First-principles data

- CoSi₂ (space group Fm3̄m), randomly distributed Ir_Co substitutional defects, defect-to-lattice-site ratio 12.1:100, corresponding to 36% of the cobalt positions: r²SCAN on PBEsol geometries (remark: a cell changed shape, which a film might not allow) approximate relative contribution of cobalt to the PDOS at EF 52 %, approximate relative contribution of silicon to the PDOS at EF 24 %, approximate relative contribution of iridium to the PDOS at EF 24 %
- the reaction CH3CH(CH2)NCHCH* → CH3CH(CH)NCHCH* + H* on Ni/Si-terminated NiSi(010) (axes b < a < c): r²SCAN+rVV10//rev-vdW-DF2 (remark: not checked against measurements) surface reaction energy ΔE, each adsorbate in its own cell 0.48 eV
- dissociation of adsorbed AlCl₃ into AlCl₂* and Cl* on Al-terminated RuAl(100) bearing 11.2 CO per nm², A = 1.07 nm²: r²SCAN+rVV10//rev-vdW-DF2 (remark: the same calculation in rev-vdW-DF2 missed its lab check on clean surfaces' barriers; the saddle has no imaginary mode on a rigid slab; the layer rearranges into a higher form than its reference, and a lower one may exist) transition-state level on the energy profile, with the gas-phase reactant as zero 0.81 eV
- CdS (space group F4̄3m), under uniaxial tension along [110], all other stress components relaxed: PBEsol (remark: not checked against measurements) engineering tensile strain at peak stress 17.5 %
- NbN (space group Fm-3m), under a constant hydrostatic pressure of 4 GPa, in tension along [111], other stresses relaxed, stress and strain counted from the hydrostatic state: RPBE (remark: in r2SCAN the structure is unstable, or nearly so, even before it's strained) σ_true at 1% tensile strain 1.78 GPa, σ_true at 2.5% tensile strain 4.65 GPa, σ_true at 5% tensile strain 9.86 GPa, σ_true at 7.5% tensile strain 14.3 GPa, σ_true at 10% tensile strain 17.8 GPa, σ_true at 12.5% tensile strain 19.9 GPa
- the gas-phase ligand exchange Ti(CH3)Cl3 + AlH(CH3)2 → TiHCl3 + Al(CH3)3: PW6B95-D3(BJ)//ωB97X-D3(BJ) (remark: not checked against measurements) H(products) − H(reactants) at 298 K 18.3 kJ mol⁻¹
- 4H-SiC (space group P6₃mc), S-Si pair (S_{C}–Si_{C}), 4H polytype, charge +2, C1 symmetry, local vibrational mode: the 3rd highest of 3, mainly a stretch of Si-Si, in a phonon gap: HSE06 at r²SCAN's lattice (remark: its lab check passed, but had no case like this) mode frequency (harmonic) 651 cm-1
- Ga₂Se₃ (monolayer, structure type α-In₂Se₃), at -4% biaxial strain, in a form with both metals fourfold, on the polar form's lattice: r2SCAN (remark: not checked against measurements) energy relative to the polar form 87.54 meV per 5-atom cell
- gaseous ZrCl2(NEtMe), name: dichloro(ethylmethylamido)zirconium: G0W0@ωB97X-D3(BJ)//ωB97X-D3(BJ) (remark: not checked against measurements) vertical ionization energy from occupied level 19 (counted from the HOMO, degenerate levels as one) 27.8 eV, vertical ionization energy from occupied level 20 (counted from the HOMO, degenerate levels as one) 36.8 eV, vertical ionization energy from occupied level 21 (counted from the HOMO, degenerate levels as one) 37.4 eV
- Cl on O's site in amorphous In-Ga-Zn oxide (In:Ga:Zn = 2:3:1), at an O site originally bonded to Ga at 1.85 Å, Ga at 2.02 Å, In at 2.09 Å: HSE06 (remark: a learned potential made the glass; not checked against measurements; one site in one model) Fermi level, counted upwards from the conduction band minimum, at which the ion takes two electrons and parts into a neutral O vacancy and a distant ion (charge +1) 0.47 eV
- amorphous oxide of Ga and Zn in the atomic ratio 1:5, Zn atom (neighbours O at 1.92, 1.96 and 1.99 Å; H at 1.61 Å; nearest metal Zn at 2.84 Å; 1.61 Å from the defect) at an O vacancy holding two H (charge 0; as two H on metals; the missing O was bonded to 4 Zn; nearest metals Zn at 1.6 Å, Zn at 2.1 Å, Zn at 2.1 Å, Zn at 2.7 Å and Zn at 3.5 Å): LAK ΔSCF on r²SCAN geometries (remark: not checked against measurements; a learned potential made the glass; includes a lasting rearrangement of the glass) Zn 2p core-level shift (CLS) from the mean Zn binding energy in the pristine film -0.01 eV
- wurtzite GaN (space group P63mc), Sn on Ga's site next to interstitial H, net spin 1 μB at charge +1 and 0 μB at charge 0, in a metastable form at charge 0: r2SCAN (remark: one charge is never the lowest (negative U); such values missed their lab check) Franck–Condon relaxation energy in charge state +1 after a vertical transition from charge state 0 0.74 eV, electron–phonon coupling strength (Huang–Rhys factor) in charge state +1, from the geometry of charge state 0 19, effective phonon energy at charge +1, +1/0 configuration coordinate 34 meV, Franck–Condon relaxation energy in charge state 0 after a vertical transition from charge state +1 0.75 eV, electron–phonon coupling strength (Huang–Rhys factor) in charge state 0, from the geometry of charge state +1 19, effective phonon energy at charge 0, +1/0 configuration coordinate 36 meV